According to DFT-r2SCAN, CsO7P2Sb (P312) has a net moment of 0.00 μB/atom.